compound & symmetry & case & theory & formation energy [eV per atom] & lab value \\
\hline
MgB7 & Imma, no. 74 & - & r2SCAN+rVV10 & -0.16 & - \\
SrSnN2 & I-42d & - & r2SCAN+rVV10 & -0.57 & - \\
CsLuCl4 & I4_1/a, no. 88 & - & PBE & -2.18 & - \\
VReCl6 & P-31m, no. 162 & - & r2SCAN & -1.23 & - \\
MoSe2 & P6_3/mmc, no. 194 & - & HSE06+D3 & -0.76 & formation enthalpy -234.4 kJ/mol (298 K, fluorine combustion calorimetry) \\
Nb9Se & P2_1/m, no. 11 & - & r2SCAN+rVV10 & -0.17 & - \\
BaHgPb & P6_3/mmc, no. 194 & - & r2SCAN+rVV10 & -0.64 & - \\
Ba8PdTe5O24 & C2/m, no. 12 & - & r2SCAN & -2.07 & - \\
MnCo2Ge2 & I4/mmm, no. 139 & - & PBE & 0.05 & - \\
ScGaO3 & R-3 & - & vdW-DF-cx & -2.79 & - \\
ordered K0.5Na0.5Br & R-3m, no. 166 & - & PBE & -1.66 & - \\
Li3CuSe2 & Ibam & - & r2SCAN & -1.07 & - \\
Eu(OH)3 & P-1, no. 2 & - & r2SCAN+rVV10 & -1.88 & Eu(OH)3 (P63/m): formation enthalpy -1332 kJ/mol (298 K) \\
thortveitite-type Mg2As2O7 & - & - & r2SCAN+rVV10 & -2.09 & - \\
NaLi2P & P63/mmc & - & r2SCAN & -0.59 & - \\
Hf2ZrAu & P42/mmc & - & r2SCAN & -0.32 & - \\
Ta2NiP & Pnma, no. 62 & - & r2SCAN & -0.76 & - \\
LaLuO3 & R-3c, no. 167 & - & HSE06 & -3.54 & - \\
AgCuO2 & R-3m & - & r2SCAN & -0.51 & - \\
W3S14 & C2 & no spin & r2SCAN+rVV10 & -0.43 & - \\
U2IrC2 & I4/mmm & - & r2SCAN & -0.46 & - \\
PbBiO2I & Cmcm, no. 63 & - & rev-vdW-DF2 & -1.20 & - \\
Cs3Br2Cl3 & P4/mmm & - & r2SCAN & -1.70 & - \\
Tl2SnS3 & Pnma, no. 62 & - & r2SCAN & -0.52 & - \\